Computed values

* CH3F on Si(100)-(2×1) with each dimer atom capped by a single Cl, molecular adsorption, coverage 0.85 nm⁻²: HSE06-D3//r2SCAN+rVV10 (remark: not checked against measurements) Ead (negative values indicate attraction to the surface) -0.15 eV
* Cl replacing Si at the coincidence-lattice interface between Si-terminated CoSi2(111) and N-terminated TaN(0001) in the WC structure, solute in place of Si, 2.3 Å away from the interface plane, areal density one solute per 0.86 nm², 7:12 cell matching, rotation angle 10.9°, TaN in-plane strains of -2.2% and -2.2%: r2SCAN meta-GGA (remark: not checked against measurements; an idealized interface, with no sites tried inside the TaN; a lower structure may exist; the clean interface may be only metastable) solute segregation energy, referenced to a substitutional site in bulk CoSi2 (negative values favour segregation) -0.59 eV
* reaction IrF6(g) + 2 NH3(g) → Ir(s) + N2(g) + 6 HF(g): RPBE//rev-vdW-DF2 (remark: this method missed its lab check, putting depositions too far uphill) ZPE-uncorrected reaction energy (electronic energies only) -4.35 eV, reaction free energy at 200 °C with each gas at 1 bar -7.26 eV, reaction free energy at 300 °C with each gas at 1 bar -7.82 eV, reaction free energy at 400 °C with each gas at 1 bar -8.37 eV
* 2H-molybdenum diselenide, Ru incorporated on the Mo sublattice: DD-RSH-CAM d_min(Ru–Se), q = -1 2.42 angstrom, Ru off-site displacement, q = -1 0.29 angstrom
* a-Al2O3 (7.2 F/nm²), surface Al atom (bonded to F and 3 O, and to N of the adsorbate; 1.5 Å below the adsorbate-free surface's top heavy atom) beside intact adsorbed SiH3(NiPr2), adsorption density 0.90 nm⁻²: PBEsol ΔSCF on r2SCAN+rVV10 geometries (remark: its lab check passed, but had no case like this; one small patch, and a learned potential made the glass; the surface is metastable, as it has a lower form; a bond of the surface opens) Al 2p3/2 binding energy shift relative to the substrate peak 0.65 eV
* Si-alloyed polar Pca2₁ ZrO2 with Si on 6.25% of cation sites, coherent with the (001) plane of the polar phase at -2% biaxial strain, in its own most stable orientation, one SQS supercell (Zr30Si2O64): r2SCAN+rVV10 volume per cation site 32.91 Å^3, mean in-plane stress (tensile positive) -7.3 GPa
* elementary step TiBr4* → TiBr3* + Br* on the Al-terminated (110) surface of γ-TiAl: harmonic transition-state theory on r2SCAN+rVV10//rev-vdW-DF2 (remark: the same calculation in rev-vdW-DF2 missed its lab check on barriers; the slab's lower magnetic state isn't used) log10 of the rate constant of the forward reaction in s⁻¹ at 200 °C 8.4, log10 of the rate constant of the forward reaction in s⁻¹ at 300 °C 9.2, log10 of the rate constant of the forward reaction in s⁻¹ at 400 °C 9.8, base-10 logarithm of the reactive sticking coefficient at 300 °C 0.0
* splitting of NbI(g) into atomic niobium and atomic iodine: r2SCAN-D4//ωB97X-D3(BJ) (remark: not checked against measurements; includes a large, rough spin-orbit shift) bond cleavage energy at 0 K 3.17 eV
* low-density non-crystalline InGaZnO4 (mass density 5.24 g/cm³), O atom (bonded to 2 In and 1 Zn; 3.01 Å from the defect) at an O vacancy (charge +2; the missing O was bonded to 1 In, 1 Ga and 1 Zn; nearest metals In at 1.8 Å, Zn at 2.1 Å, Ga at 2.5 Å, Zn at 2.8 Å and Zn at 3.1 Å): r2SCAN meta-GGA (remark: such values missed their lab check; a learned potential made the glass; includes a lasting rearrangement of the glass) ¹⁷O QCC (C_Q) 6.09 MHz, asymmetry parameter η of the electric field gradient tensor 0.63
* 3C-silicon carbide, Gd incorporated on the C sublattice, charge state +3, Gd relaxed off-center: r2SCAN + T-matrix (remark: not checked against measurements; the defect's scattering is probably a little low; a weak resonance can come from the cell's size) phonon frequency at the scattering resonance 2.5 THz
* clean (110) facet of W, bis(cyclopentadienyl)ruthenium adsorbed, in-plane cell area 1.13 nm², pressure of the gas 10 Pa: transition-state theory on r2SCAN+rVV10 (remark: crowded by its periodic images; the adsorbed molecule has a nearly broken bond) log10 of the equilibrium fractional coverage by the intact molecule at 250 °C, ignoring reactions 0.0
* magnesium aluminate spinel (Fd-3m, cubic), In incorporated on the Mg sublattice, Δμi = 0 for all elements, relative to the elemental phases: HSE06 hybrid DFT (remark: not checked against measurements) defect formation energy at mid-gap 3.60 eV, most stable charge state with the Fermi level at midgap 1 e, defect formation energy at the valence band maximum (q = +1) 0.01 eV, defect formation energy at the valence band maximum (q = 0) 5.87 eV, defect formation energy at the valence band maximum (q = -1) 12.31 eV
* wurtzite gallium nitride, Ge incorporated on the N sublattice, net spin moment: 2 μB for charge +1, 1 μB for charge 0: r2SCAN meta-GGA (remark: this method missed its lab check) donor level (0/+) above Ev 0.83 eV, donor level (0/+) below Ec 1.54 eV
* amorphous oxide of Ga and Zn in the atomic ratio 2:1, O atom (bonded to 1 Ga and 2 Zn; 3.79 Å from the defect) at an O vacancy holding two H (charge +2; as one H on metal and a hydroxyl; the missing O was bonded to 3 Ga; nearest metals Ga at 1.6 Å, Ga at 2.0 Å, Ga at 2.3 Å, Zn at 3.1 Å and Ga at 3.2 Å): r2SCAN meta-GGA (remark: not checked against measurements; a learned potential made the glass; without the cell's charged background, about 0.2 eV higher per unit of positive charge; with the core hole its sign may differ) initial-state chemical shift of the O 1s binding energy from its mean in the defect-free film 0.05 eV, initial-state O 1s core-level binding energy shift relative to the same atom in the defect-free structure 0.25 eV
* loss of the N(CH3)2 ligand from Al(N(CH3)2)Cl2* to form AlCl2* and N(CH3)2* on the Al-terminated (110) surface of Al3Ta: rev-vdW-DF2 (remark: this method puts whole depositions too far uphill) reaction energy at infinite separation of the adsorbed species 0.66 eV
* the reaction Ir(acac)3* → Ir(CH3C(O)CHC(CH2)O)(acac)2* + H* on Si-terminated IrSi(011) (axes b < a < c), acac: acetylacetonate: optB88-vdW//rev-vdW-DF2 (remark: this method puts whole depositions too far uphill) reaction energy at infinite separation of the adsorbed species -1.27 eV
* pair of neutral S and Co atoms in vacuum, lowest-lying state found, classical elastic scattering, repulsive part of the interaction, vs. relative kinetic energy: scalar-relativistic ωB97M-V (remark: not checked against measurements) diffusion cross section at 100 eV 2.86 Å², diffusion cross section at 300 eV 1.76 Å², diffusion cross section at 1000 eV 0.910 Å², diffusion cross section at 3000 eV 0.427 Å²
* hydroxylated α-quartz SiO2(0001) with 9.7 geminal silanols per nm², etch step (*O)2SiF(OH) + HF(g) → (*O)SiF2(OH) + *OH (HF breaking the Si-O back bond), surface area of 1.44 nm² per cell: r2SCAN+rVV10 (remark: this method missed its lab check on barriers) ΔE‡ relative to the adsorbed state 1.63 eV, saddle-point energy relative to the separated reactants 1.06 eV, transition-state energy relative to the final state, ETS − EFS 1.19 eV
* a shorted capacitor of polar (Pca21) Hf0.5Zr0.5O2 (001) between Mo(110) electrodes, 8 cation planes thick, ordered alloy, bcc Mo strained to fit the film, abrupt single-domain model, polarization counted from cubic fluorite, with Al in place of all the outermost cations and 1/2 O removed for each outermost cation at its top interface, polarized away from the top interface: r2SCAN+rVV10 (remark: not checked against measurements) polarization along the film normal for the mid-film structure at zero electric field, with respect to cubic fluorite 42.1 μC cm⁻², D (mid-film) 38.9 μC cm⁻², out-of-plane strain at the film center relative to bulk with the same in-plane lattice parameters 0.3 %, mean out-of-plane polar cation–anion displacement δz in the bulk crystal 0.29 angstrom
* reaction of the SiO2 model cluster Si(OH)2F-OSi(OH)3 with OH⁻ and N(CH3)4⁺ in water that breaks the Si–O bond, extra explicit H2O: 3, etchant: 1 mol/L, preassociated, mechanism: associative: r2SCAN-D4/SMD//B3LYP-D4 (remark: this method missed its lab check) effective activation Gibbs energy at 25 °C (maximum rise above the lowest preceding minimum, reactants included) 46.3 kJ/mol, decadic logarithm of the Eyring–Polanyi rate per bond in s⁻¹ at 25 °C with the pre-formed etchant complex at 1 mol dm⁻³ 4.7
* K adsorbed on free-standing monolayer 1T-ZrS2: HSE06 hybrid DFT (remark: a carrier spreads over the cell; such sites, shapes and spins missed their lab check) total spin magnetization for charge state 0 1 μB, shortest K–S bond length, charge state 0 3.12 angstrom, K atom height h relative to the outer atomic plane of the sheet at charge 0 2.31 angstrom, Bader partial charge on the K atom, cell charge 0 0.90 e
* scandium-doped β-Ga2O3 (C2/m) at a doping level of 6.3×10²⁰ cm⁻³ (1.67% of the gallium sites), neutral impurity under periodic boundary conditions, site surrounded by 6 O, cell held at the undoped r2SCAN lattice, without spin-orbit coupling: r2SCAN meta-GGA (remark: not checked against measurements) dopant-induced VB edge shift (host-core reference) -0.007 eV, band-unfolding weight of the VBM state 99 %, Sc character of the VBM 0.1 %, shift of the conduction band minimum on doping, referenced to the host atomic cores 0.058 eV, CBM spectral weight 98 %, percentage contribution of scandium to the conduction band minimum (CBM) 0.3 %
* reaction ZnFI(g) + e⁻ → ZnF⁺(g) + I⁻(g) + e⁻: r2SCAN-D4//ωB97X-D3(BJ) (remark: not checked against measurements) thermochemical onset at 0 K 9.88 eV
* a-In–Ga–Zn–O with cation ratio In:Ga:Zn = 2:1:1, 12 O atoms (those within 4 Å of the defect) at an O vacancy holding one H (charge +1; as H on metal; the missing O was bonded to 1 In and 2 Ga; nearest metals In at 1.9 Å, Ga at 2.4 Å, Ga at 2.7 Å, Zn at 3.2 Å and Zn at 3.3 Å): r2SCAN meta-GGA (remark: not checked against measurements; a learned potential made the glass; without the cell's charged background, about 0.2 eV higher per unit of positive charge) initial-state contribution to the mean oxygen 1s binding-energy shift from the same atoms in the absence of the defect -0.04 eV